First-principles data

Task: estimate the PET-MAD-S 1.6 (machine-learned potential) result for GaIn4N5 (I-4m2).
Answer: lowest zone-center optical phonon frequency (negative if imaginary) 81.49 1/cm

Q: What does HSE06+D3(BJ) give for VZrS4 (P2/m)?
A: The total magnetic moment per atom is 0.17 Bohr magnetons per atom.

Task: estimate the B1WC result for rhombohedral lanthanum gallate (R-3c) (uniaxial strain ∥ [1-100]: +2.4%).
Answer: computed band-gap energy 5.04 eV
Measurements on unstrained LaGaO3 (orthorhombic perovskite, Pnma) find a band gap of 4.4 eV.

Q: What does PBEsol give for HgCd3Se2STe (Cm)?
A: The ΔEf is -0.44 eV per atom.

Task: estimate the LDA result for PdTiGe (F-43m) ((110) biaxial strain, ε = +1.5%).
Answer: E_strained − E_unstrained 5.451 meV atom⁻¹ and average in-plane stress (σxx + σyy)/2 (tensile > 0) 3.706 GPa

Task: estimate the HSE06 result for LaCuGaAl2 (Imm2) (remark: doubtful: it includes the strain energy of another functional's geometry).
Answer: ΔEf -0.55 eV per atom

Task: estimate the rVV10 result for Bi2Se2BrCl (Pm).
Answer: highest Γ-point phonon frequency of the simulation cell 174.6 1/cm

Task: estimate the AM05 result for HgCd4Te5 (R3m) (remark: doubtful: it includes the strain energy of another functional's geometry).
Answer: ΔEf -0.36 eV per atom

Q: What does r2SCAN give for Al2Cu2Pd2TiNb (P-4m2) (remark: doubtful: two programs disagree under PBEsol)?
A: The lattice constant c is 6.320 Å.

Q: What does r2SCAN give for BaSrBiTaO6 (R3) (remark: doubtful)?
A: The hole eff. mass (directional harmonic avg.) is 0.536 mₑ.

Q: What does HSE06 give for Pd5LaP (P4/mmm)?
A: The lowest zone-center optical phonon frequency (negative if imaginary) is 68.70 1/cm.

Q: What does r2SCAN give for CoSr2O2Cl2 (I4/mmm)?
A: The ΔEf is -2.44 eV per atom.

Task: estimate the HSE06 result for BeSr3N2O (P4/mmm).
Answer: elastic stiffness coefficient c13 43.67 GPa, elastic stiffness coefficient c33 177.8 GPa, elastic stiffness coefficient c44 16.63 GPa, Poisson's ratio (Voigt–Reuss–Hill average) 0.310, longitudinal sound speed in the polycrystalline material 5.406 km s⁻¹ and speed of sound (shear waves, polycrystal) 2.835 km s⁻¹

Task: estimate the r2SCAN+D3(BJ) result for zirconium diselenide (R-3m) ((0001) biaxial strain, ε = -1.5%).
Answer: computed band-gap energy 0.37 eV
As measured, unstrained ZrSe2 (P-3m1) has a band gap of 1.2 eV.

Task: estimate the PBEsol result for Hg2Zn3S2Se3 (R3m) (remark: without LO-TO splitting).
Answer: top zone-centre optical mode 318 1/cm

Q: What does PBEsol give for SnPb3Te4 (C2/m) (remark: doubtful)?
A: The electron effective mass m* is 0.12 mₑ.

Q: What does vdW-DF2 give for Cd3Zn2SSe4 (Imm2)?
A: The computed Eg (direct) is 0.283 eV.

Q: What does HSE06 give for BiRbFr2H5F (I4mm)?
A: The mass density is 5.103 g/cm^3, the average nearest-neighbor distance is 2.416 Å, the unit-cell parameter a is 6.945 Å, the lattice constant c is 10.32 Å, the mean shortest distance from F to any other atom is 2.549 Å and the mean shortest distance from H to any other atom is 2.103 Å.

Q: What does BEEF-vdW give for V6CN2 (P312)?
A: The V/N is 10.7 A^3/atom.

Q: What does r2SCAN give for Ag2Na4Rb2S3O (Pm)?
A: The highest Γ-point phonon frequency of the simulation cell is 554.6 1/cm.

Q: What does r2SCAN give for B3 beryllium telluride (uniaxial strain ∥ [110]: -0.75%)?
A: The mass density is 5.020 g/cm^3, the average nearest-neighbor distance is 2.445 Å, the smallest first-neighbour distance of beryllium is 2.445 Å, the maximum first-shell Be–neighbour separation r_max is 2.452 Å and the strain averaged over the two transverse directions is 0.149 %.
Experimentally, unstrained BeTe (zincblende, F-43m) has a density of 5.09 g/cm³ (calculated density).

Q: What does r2SCAN give for SrMoF6 (I4/m) (remark: doubtful: the run may have ended in a false, metastable or unconverged electronic or spin state; without LO-TO splitting)?
A: The top zone-centre optical mode is 641 1/cm.

Q: What does GFN1-xTB (tight binding) give for Al2Ga4BAs7 (R3m)?
A: The V/N is 21.7 A^3/atom.

Task: estimate the PBEsol result for PbCoIrMn (F-43m) (at a pressure of 12 GPa).
Answer: near-Fermi-level density of states (DOS, window half-width ≈ 0.2 eV) 0.282 states/eV per atom, mean Fermi speed 6.124 10⁵ m/s, electron spin polarization in an energy window around EF 80.33 % and maximum spin magnetic moment on a single atom 3.434 μ_B

Task: estimate the SevenNet-0 (machine-learned potential) result for Zr4O2SbS (P-6m2).
Answer: lowest zone-center optical phonon frequency (negative if imaginary) 43.59 1/cm

Task: estimate the LDA result for NaSnP (R3m).
Answer: ΔEf -0.29 eV per atom

Q: What does optB86b-vdW give for CuLiSi4P6 (Cm)?
A: The ΔEf is -0.26 eV per atom.

Q: What does LDA give for HfTi2Li3 (P4/mmm)?
A: The total magnetic moment per atom is 0.00 Bohr magnetons per atom.

Q: What does HSE06 give for NbAsP (P4/nmm)?
A: The near-Fermi-level density of states (DOS, window half-width ≈ 0.2 eV) is 0.341 states/eV per atom.

Task: estimate the optB86b-vdW+U result for RbCrS2 (R3m).
Answer: total magnetic moment per atom 0.75 Bohr magnetons per atom

Q: What does GLLB-SC give for CaSiAs2 (I-42d)?
A: The hole eff. mass (directional harmonic avg.) is 0.332 mₑ.

Q: What does r2SCAN give for Al3CuHf3Si2 (P-62m)?
A: The V/N is 16.1 A^3/atom.